Calculated properties

crystal, space group, method, calculated band-gap energy [eV]
IrPt, P4/nmm, DFT-HSE06, 0.00